DFT results

rev-vdW-DF2 run on 1T-silicon ditelluride finished: density = 5.67 g/cm³, energy above competing phases = 77 meV/atom, states at Fermi level = 0.56 per eV per atom [expt.: SiTe2 (CdI2 type, P-3m1): density = 4.39 g/cm³ (pycnometry)]
r2SCAN run on Ac4GeSe3 in R-3m finished: density = 7.71 g/cm³, energy above competing phases = 46 meV/atom, cohesive energy = 5.08 eV/atom, states at Fermi level = 0.30 per eV per atom
r2SCAN run on GdVB4 in Pbam finished: density = 6.85 g/cm³, energy above competing phases = 7 meV/atom, cohesive energy = 6.28 eV/atom, states at Fermi level = 0.21 per eV per atom
r2SCAN run on LaRhGa2 in Cmmm finished: density = 7.60 g/cm³, energy above competing phases = 41 meV/atom, cohesive energy = 4.59 eV/atom, states at Fermi level = 0.68 per eV per atom
r2SCAN run on Er2TeO6 in P42/mnm finished: density = 7.76 g/cm³, energy above competing phases = 65 meV/atom
r2SCAN+rVV10 run on Ba2Au3Si in Fmmm finished: density = 9.00 g/cm³, energy above competing phases = 42 meV/atom, cohesive energy = 4.15 eV/atom, states at Fermi level = 0.47 per eV per atom
r2SCAN+rVV10 run on simple cubic arsenic finished: density = 6.35 g/cm³, energy above competing phases = 129 meV/atom, cohesive energy = 2.93 eV/atom, states at Fermi level = 0.39 per eV per atom [expt.: As (R-3m): cohesive energy = 72.3 kcal/mol; As (grey, trigonal, R-3m): density = 5.73 g/cm³ (298 K)]
r2SCAN run on Mn5Sn7 in I4mm finished: density = 7.20 g/cm³, energy above competing phases = 79 meV/atom, cohesive energy = 3.21 eV/atom, states at Fermi level = 0.50 per eV per atom
r2SCAN+rVV10 run on Te2SeO7 in Pmn21 finished: density = 4.92 g/cm³, energy above competing phases = 44 meV/atom, cohesive energy = 3.68 eV/atom [expt.: density = 4.82 g/cm³ (directly measured density, not X-ray)]
r2SCAN+rVV10 run on Zr5As2Te4 in R-3m finished: density = 6.90 g/cm³, energy above competing phases = 12 meV/atom, cohesive energy = 5.33 eV/atom, states at Fermi level = 0.29 per eV per atom
r2SCAN+rVV10 run on RbSc5Te8 in C2/m finished: density = 5.03 g/cm³, energy above competing phases = -6 meV/atom, cohesive energy = 4.46 eV/atom
r2SCAN run on rhombohedral aluminum carbide finished: density = 2.98 g/cm³, energy above competing phases = -208 meV/atom [expt.: density = 2.99 g/cm³ (hexagonal)]
r2SCAN+rVV10 run on LiRhPb4 in I4/mcm finished: density = 11.11 g/cm³, energy above competing phases = -13 meV/atom, cohesive energy = 3.50 eV/atom, states at Fermi level = 0.33 per eV per atom
r2SCAN run on Y2ZrO5 in P2_1/c finished: density = 5.40 g/cm³, energy above competing phases = 53 meV/atom, cohesive energy = 7.31 eV/atom
rev-vdW-DF2 run on Sr2PtGa in Amm2 finished: density = 6.42 g/cm³, energy above competing phases = 12 meV/atom, states at Fermi level = 0.65 per eV per atom
r2SCAN run on Nb4SiC3 MAX phase finished: density = 7.18 g/cm³, energy above competing phases = 57 meV/atom, cohesive energy = 7.26 eV/atom, states at Fermi level = 0.44 per eV per atom
r2SCAN run on YNiO3 in Pnma finished: density = 6.18 g/cm³, energy above competing phases = -52 meV/atom
r2SCAN run on TlCu2O2 in Imma finished: density = 8.04 g/cm³, energy above competing phases = -11 meV/atom, cohesive energy = 3.78 eV/atom
r2SCAN+rVV10 run on YSc2Te in Cmcm finished: density = 5.02 g/cm³, energy above competing phases = 39 meV/atom, cohesive energy = 4.57 eV/atom, states at Fermi level = 0.77 per eV per atom
r2SCAN run on LaRhAl6 in P4/mmm finished: density = 4.36 g/cm³, energy above competing phases = 17 meV/atom, cohesive energy = 4.46 eV/atom, states at Fermi level = 0.28 per eV per atom
r2SCAN+rVV10 run on Ge2Te3 in C2/m finished: density = 4.97 g/cm³, energy above competing phases = 54 meV/atom, cohesive energy = 3.13 eV/atom
r2SCAN run on Rb3AlO3 in C2/m finished: density = 4.04 g/cm³, energy above competing phases = -62 meV/atom, cohesive energy = 4.16 eV/atom
r2SCAN run on Sc3SiN in Cmcm finished: density = 3.58 g/cm³, energy above competing phases = 72 meV/atom, cohesive energy = 5.55 eV/atom, states at Fermi level = 0.58 per eV per atom
r2SCAN+U run on K2MnV4O12 in P2_1/c finished: density = 2.87 g/cm³, energy above competing phases = -8 meV/atom [expt.: density = 2.84 g/cm³ (ronneburgite, single crystal, directly measured)]
r2SCAN run on SnIrSe in P2_1/c finished: density = 10.59 g/cm³, energy above competing phases = 11 meV/atom, cohesive energy = 4.76 eV/atom
r2SCAN run on ZnSnSbAs in Cc finished: density = 5.59 g/cm³, energy above competing phases = 13 meV/atom, cohesive energy = 2.71 eV/atom
r2SCAN+rVV10 run on Sn5Se7 in C2/m finished: density = 5.94 g/cm³, energy above competing phases = 28 meV/atom, cohesive energy = 3.45 eV/atom, states at Fermi level = 0.19 per eV per atom
r2SCAN run on OsAs4 in C2/m finished: density = 8.28 g/cm³, energy above competing phases = 43 meV/atom, cohesive energy = 4.05 eV/atom
r2SCAN run on orthorhombic Ruddlesden–Popper La4310 in Cmce finished: density = 7.15 g/cm³, energy above competing phases = -2 meV/atom, cohesive energy = 6.11 eV/atom, states at Fermi level = 0.11 per eV per atom [expt.: La4Ni3O10 (Fmmm): density = 7.16 g/cm³ (powder, 298 K, from literature cell parameters, X-ray density)]
r2SCAN run on Zr2NiAl3 in R-3m finished: density = 5.38 g/cm³, energy above competing phases = 6 meV/atom, cohesive energy = 5.10 eV/atom, states at Fermi level = 0.27 per eV per atom
r2SCAN run on Li7W5O16 in Cm finished: density = 7.16 g/cm³, energy above competing phases = 65 meV/atom, cohesive energy = 5.72 eV/atom, states at Fermi level = 0.02 per eV per atom
r2SCAN run on Y3RuCu2 in P4/mmm finished: density = 6.71 g/cm³, energy above competing phases = 6 meV/atom, cohesive energy = 4.69 eV/atom, states at Fermi level = 0.57 per eV per atom